Simulation summary

r²SCAN with spin-orbit coupling predicts that KHgF<sub>3</sub> in R3c, #161 has a CB-edge spin splitting Δ<sub>c</sub> from r2SCAN of 0.000 meV, a VBM spin splitting (r2SCAN) of 5 meV, an α<sub>R</sub> (CBM, r2SCAN) of 0.00 eV Å, a valence-band-edge Rashba constant calculated with r²SCAN of 0.11 eV Å and a ΔE<sub>valley</sub> (VBM, r2SCAN) of 0.000 meV.
r²SCAN with spin-orbit coupling predicts that K<sub>2</sub>PdBr<sub>4</sub> (dipotassium tetrabromopalladate) in P4/mmm, #123 has a CB-edge spin splitting Δ<sub>c</sub> from r2SCAN of 0.000 meV, a VBM spin splitting (r2SCAN) of 0.000 meV, a r2SCAN k-linear spin-splitting coefficient at the CBM of 0.00 eV Å, a VBM k-linear spin-splitting strength (r2SCAN+SOC) of 0.00 eV Å and a ΔE<sub>valley</sub> (VBM, r2SCAN) of 0.000 meV.